Calculated properties

Compound & Space group & Case & Method & Remark & Result \\
\hline
gallium monoarsenide & F-43m, #216 & (111) coherent twin boundary, a rotation twin, under 3% tensile strain along the plane's normal, counting the work against that constant stress & PBEsol on r2SCAN geometries & not checked against measurements & planar fault energy 17.8 mJ/m² \\
aqueous-phase hydrolysis of the Si-O linkage by H3O⁺ in the Si(OH)3-OSiH3 cluster representing SiO2 & - & no further explicit waters, etchant at 1 mol/L, associative path & ωB97M-V/SMD//B3LYP-D4 & this method missed its lab check; with so few waters the separated reactants lie too high, so the etchant seems too reactive & ΔG(separated reactants → reactant complex) at 25 °C 3.3 kJ/mol; ΔG‡(TS1) vs. separated reactants (Si–O formation, 25 °C) 76.2 kJ/mol; ΔG(separated reactants → intermediate adduct) at 25 °C 49.9 kJ/mol; G_rel(TS2) at 25 °C (Si–O bond rupture, isolated reactants = 0) 63.4 kJ/mol; Gibbs free energy change from the separated reactants to the product complex at 25 °C 31.6 kJ/mol \\
c-elemental silicon & - & Sc_i defect, charge +1, spin 1, about C3v symmetry, nucleus: Sc with 10 Si at 2.50 to 2.82 Å, part of the defect and with the most spin & r2SCAN on HSE06 geometries & the ground state is unsure & Voronoi spin population of the atom 0.508 electrons \\
amorphous ternary oxide containing indium and zinc in a mole ratio of 2 to 1 & - & O atom (bonded to 2 In and 2 Zn at 1.97 to 2.30 Å), defect-free, quenched sample 1 & DFT-r2SCAN & such values missed their lab check; a learned potential made the glass & electric quadrupole coupling constant C_Q of the O-17 nucleus 3.43 MHz; electric-field-gradient (EFG) asymmetry η 0.32 \\
amorphous ternary oxide containing indium and zinc in a mole ratio of 1 to 1 & - & O atom (bonded to 1 In and 2 Zn; 3.40 Å from the defect) at an O vacancy holding one H (charge +1; as H on metal; the missing O was bonded to 3 In and 1 Zn; nearest metals In at 2.0 Å, In at 2.3 Å, In at 2.5 Å, Zn at 2.6 Å and Zn at 2.6 Å) & LAK on r2SCAN geometries & such values missed their lab check; a learned potential made the glass & electric quadrupole coupling constant C_Q of the O-17 nucleus 2.84 MHz \\
β-gallium sesquioxide & C2/m, #12 & Cr_i defect & r2SCAN with HSE06 band edges & a lower state may be missing; an unsure finite-size correction & zero-phonon energy for electron capture at a centre of charge +4 2.98 eV; lattice reorganization energy λ (e⁻ capture, initial q = +4) 0.93 eV; ⟨ħω⟩ (e⁻ capture, initial q = +4) 79 meV; classical barrier for nonradiative electron capture in the +4 charge state 1.13 eV; emission bandwidth at 300 K for electron capture by a center of charge +4 0.67 eV \\
cubic diamond (carbon) & - & O_C–Vac_C center, charge -1, spin 3/2, about Cs symmetry, nucleus: C with 4 C at 1.54 to 1.56 Å, 4.71 Å from the atom with the most spin, mean of 2 alike & r2SCAN on HSE06 geometries & the ground state is unsure & Voronoi spin population of the atom 0.030 electrons \\
SrTiO3 perovskite (2 Sc_Ti + 1 O vacancy per 8 f.u.) & - & lowest arrangement found, stress-free, space group P1, pseudocubic axes a ≤ b ≤ c, single domain at 0 K and fixed strain & r2SCAN+rVV10 with PBEsol's Born charges and ε∞ & this method missed its lab check; a very soft mode makes the permittivity uncertain along one axis; the cell is polar, so this may be a frozen ferroelectric's response; omits the quantum motion that keeps real SrTiO3 non-polar & minimum principal static relative permittivity 87.8; intermediate principal static relative permittivity 128; largest eigenvalue of the static dielectric tensor 207 \\
InGaZnO4 with an amorphous structure & - & Ga atom (bonded to 4 O at 1.81 to 1.87 Å) (the higher in coupling of 2 such), defect-free, quenched sample 5 & HSE06 on r2SCAN geometries & such values missed their lab check; a learned potential made the glass & ⁷¹Ga quadrupolar coupling constant C_Q 17.5 MHz \\
amorphous ternary oxide containing gallium and zinc in a mole ratio of 5 to 1 & - & O atom (neighbours Ga at 1.85 Å (which has 5 O), Ga at 1.86 Å (5 O), Zn at 1.99 Å (4 O); 2.82 Å from the defect) at an O vacancy (charge +1; the missing O was bonded to 2 Ga and 2 Zn; nearest metals Ga at 1.8 Å, Zn at 2.0 Å, Zn at 2.2 Å, Ga at 2.3 Å and Ga at 3.2 Å) & LAK on r2SCAN geometries & not checked against measurements; a learned potential made the glass; this form is never the stable one in HSE06 & A_iso(¹⁷O) -97.0 MHz; principal ¹⁷O HFCC (smallest in magnitude) -83.0 MHz; oxygen-17 principal hyperfine parameter A of intermediate magnitude -83.0 MHz; largest-magnitude principal value of the ¹⁷O hyperfine tensor -124 MHz \\
wurtzite AlN alloyed with Ca and Hf at 16.7% and 16.7% of the cation sites, respectively & - & (0001) film at -3% biaxial strain, one quasi-random Al32Ca8Hf8N48 cell, single domain & DFT-r2SCAN & not checked against measurements & elastic constant C11 291 GPa; elastic constant C12 143 GPa; elastic constant C13 122 GPa; elastic constant C33 288 GPa; elastic constant C44 63 GPa \\
surface reaction CO(ads) → C(ads) + O(ads) on Mo(110) with CO preadsorbed at a coverage of 7.1 nm⁻² & - & 1.12 nm² cell & harmonic transition-state theory on RPBE//rev-vdW-DF2 & the barrier may be too high, as the path starts above the reactants' lowest state; any barrier to entering the layer is left out & common logarithm of the reaction probability per surface collision from the gas phase at 300 °C, layer blocking not included -7.5 \\
gas-phase electron-impact dissociative ionization AlH2(NCO) + e⁻ → NCO⁺ + AlH2 + 2e⁻ & - & - & B2GP-PLYP-D3(BJ)//ωB97X-D3(BJ) & not checked against measurements & thermodynamic energy threshold E_thr at 0 K 17.15 eV \\
the reaction Si(CH3)2(OC(CF3)(CHC(CF3)(O)))* → hfac* + Si(CH3)2* on Ru(0001) & - & hfac: hexafluoroacetylacetonate & rev-vdW-DF2 & not checked against measurements & ΔE_rxn (species adsorbed separately) 0.08 eV \\
SiO2 on Si(001) & - & Si dangling bond (backed by three Si, a model of the Pb1 centre) with added SH (charge 0; 0.4 Å into the amorphous SiO2 from the interface; nearest its centre are S at 0.8 Å, H at 1.2 Å and Si at 1.6 Å) in a stack & PBEsol on HSE06 geometries & atoms' shifts narrowly missed their lab check; one small model of the interface & change in O 1s binding energy on introducing the defect (initial-state model, single atom, higher in value of 2 kinds of site 3.3 Å from the defect centre) 0.15 eV; initial-state ΔBE(O 1s) due to the defect (avg. of 2 atoms, 3.4 Å from defect center) -0.07 eV; defect-induced initial-state ΔEB(O 1s) for one atom at a distance of 3.6 Å from the defect center 0.03 eV; initial-state ΔBE(Si 2p) due to the defect (avg. of 2 atoms, 3.7 Å from defect center) 0.06 eV; defect-induced initial-state ΔEB(O 1s) for one atom at a distance of 3.8 Å from the defect center 0.05 eV; defect-induced initial-state ΔEB(O 1s) for one atom at a distance of 4.0 Å from the defect center -0.03 eV \\
pristine p(2×2)-reconstructed Ge(100) with buckled dimers & - & C atom (in C2H6N; bonded to 3 H and N; one of 2 alike) of the adsorbed product of the step SiMe3(NMe2) → SiMe3* + NMe2*, coverage 0.78 per nm² & PBEsol ΔSCF on r2SCAN+rVV10 geometries & not checked against measurements; the product may have lower forms & C 1s binding energy shift vs. C bound to 3 H and N in gas-phase DMATMS -1.38 eV \\
α-quartz silicon(IV) oxide & P3_221, #154 & Ag_i defect, net spin 1 μB at charge +2 and 0 μB at charge +1 & HISS & such barriers missed their lab check, and real ones can be far lower & classical barrier for hole capture at charge state +1 (configuration-coordinate diagram) 0.07 eV; nonradiative hole capture barrier in the Marcus approximation, charge state +1 before capture 0.07 eV \\
slab model of the orthorhombic Pca21 Hf0.5Zr0.5O2 (111) surface (free-standing, 8 cation layers) & - & polar axis c, Hf and Zr in alternate planes, with 4 H2O taken up on each face per 45 Å² cell & r2SCAN on r2SCAN+rVV10 geometries & not checked against measurements & energy of the uncleaved crystal above the bulk monoclinic phase (space group P21/c) 54.6 meV per cation \\
β-Si3N4(0001) with surface densities of 6.0 NH2/nm² and 6.0 NH/nm² & - & etch step (*N)2(*NH)SiF + HF(g) → (*N)(*NH)SiF2 + *NH (HF breaking the Si-N back bond (to *N), with a neighbouring group of the surface as the proton's relay), 1.50 nm² cell & r2SCAN+rVV10 & this method missed its lab check on barriers & activation energy from the adsorbed state 2.19 eV; energy of the transition state relative to the isolated reactants 1.37 eV; Ea,rev 1.36 eV \\
individual Ta atom on the (111) surface of Al & - & - & RPBE & the same calculation in r2SCAN+rVV10 missed its lab check on barriers & ΔE_hop, easy direction 0.164 eV; activation barrier for atomic exchange between the adatom and the surface layer 0.462 eV \\
SiH2 adsorbed on the hydroxylated anatase TiO2 (001) surface (4.7 terminal OH nm⁻²) & - & coverage 0.78 per nm², intact & r2SCAN+rVV10 & the gap nearly closes, so it's sensitive to the cell and method; the real surface's reconstruction is left out; a bond of the surface opens & E_def,surf 4.57 eV; adsorbate distortion energy 0.26 eV; interaction energy between the deformed adsorbate and the deformed surface -9.20 eV; dispersion component of the adsorption energy from the nonlocal correlation functional -0.17 eV; change in zero-point energy upon adsorption 0.23 eV; highest harmonic wavenumber of the adsorbate 2209 cm-1 \\
SiMe4 adsorbed on bare CoSi2(111), ending in a Si-Co-Si trilayer & - & coverage 0.91 per nm², intact & r2SCAN+rVV10 & not checked against measurements & ΔE_ads (negative means binding) -0.38 eV \\
gaseous Ir(PF3)⁻ & - & anion of: (trifluorophosphine)iridium & ωB97M-V//ωB97X-D3(BJ) & a ground state's spin is unsure & spin multiplicity of the ground state 1 \\
added indium atom in amorphous silicon oxycarbide with 9% C and no H & - & charge +1, Fermi level at mid-gap, mean over cells' lowest sites & r2SCAN+rVV10 on r2SCAN geometries & not checked against measurements; the glass is a bond-switching model & formation energy in the In-rich limit (bulk In reference) 0.34 eV; incorporation energy relative to an isolated In atom -2.30 eV \\
amorphous SiCN:H dielectric whose H atomic fraction is 39% (represented by Si36N22C28H54) & - & reaction Si-H + NH3 → Si-NH2 + H2 of one molecule with one Si-H bond, at one 1.49 Å bond picked for a low product, with the attacked Si bonded to 1 H, 2 N and 1 C, and the leaving H to 1 Si, in the product & r2SCAN+rVV10 & the glass is a bond-switching model & Bader charge on the attacked Si atom 3.02 e; partial charge (Bader) on the molecule's N -1.63 e \\
gas-phase reaction CH3CH(OH)CH2NCH2 → CH2CHCH2NCH2 + H2O & - & - & ωB97M-V//PBE0-D3(BJ) & this method missed its lab check on main-group barriers & transition-state enthalpy relative to reactants at 298 K, one step 271.6 kJ/mol \\
4H-carborundum & - & O_C–Vac_Si center, 4H polytype, charge +1, spin 3/2, on the hexagonal site of C and the quasi-cubic site of Si, about Cs symmetry, nucleus: C with 4 Si at 1.88 to 1.90 Å, 2.9 Å from the atom with the most spin, mean of 4 alike & DFT-HSE06 & a state with opposed spins is lower; not HSE06's ground state & carbon-13 contact hyperfine coupling 6.97 MHz; ¹³C anisotropic hyperfine parameter b (A∥ = a + 2b) 1.60 MHz; Voronoi spin population of the atom 0.044 electrons; s contribution to the site's PAW-sphere spin magnetisation 0.004 electrons; Np↑ − Np↓ in the atom's PAW sphere 0.024 electrons \\
HF-induced Si–O scission of SiF3-OSi(NH2)3 (SiON cluster model) in water & - & 3 further explicit waters, etchant at 1 mol/L, associative path & ωB97M-V/C-PCM//B3LYP-D4 & this method missed its lab check & G(TS4) − G(separated reactants) for H transfer at 25 °C -0.1 kJ/mol; Gibbs free energy of the fourth intermediate (adduct) relative to the separated reactants at 25 °C -12.0 kJ/mol; G_rel of the 5th TS (Si-O bond scission, T = 25 °C, referenced to separated reactants) -11.9 kJ/mol; Gibbs free energy change from the separated reactants to the product complex at 25 °C -31.3 kJ/mol \\
(100)-oriented ZrN with a clean surface & - & etch step HF(g) → F (on 1 Zr) + H (on 1 N) (HF splitting its H-F bond, starting over Zr and N), 1.36 nm² cell & rev-vdW-DF2//r2SCAN+rVV10 & not checked against measurements; its electronic state is in doubt & reaction energy from the separated reactants to the product -1.52 eV \\
the gas-phase reaction Ni(iPr-fmd)2 → Ni(iPr-fmd) + iPr-fmd & - & iPr-fmd: N,N'-diisopropylformamidinato & a collision-limit estimate on ωB97M(2)//PBE0-D3(BJ) & not checked against measurements; a ground state's spin is unsure & upper limit of log10 k∞ (k∞ in s⁻¹) at 200 °C -19.4; upper limit of log10 k∞ (k∞ in s⁻¹) at 300 °C -12.2; upper limit of log10 k∞ (k∞ in s⁻¹) at 400 °C -7.1 \\
C2H5* dissociation to CH3CH* + H* at the (0001) surface of cobalt & - & - & rev-vdW-DF2 & - & C-H bond length in the transition state (breaking bond) 1.62 Å; magnitude of the imaginary vibrational wavenumber at the saddle point, slab kept rigid 799 cm-1; net QTAIM charge on the adsorbate in the transition state -0.41 e; ZPE difference between transition state and initial state -0.12 eV \\
H at the Rh(111)/TaN(0001) coincidence interface with N-terminated WC-type TaN & - & one solute atom per 1.00 nm², matched at 16:13 surface cells, rotated by 13.9°, TaN strained by 1.5% and 1.5% & RPBE & not checked against measurements; an idealized interface, with no sites tried inside the TaN & solute binding energy at the most stable site relative to an interstitial site in bulk Rh, negative if bound -0.25 eV \\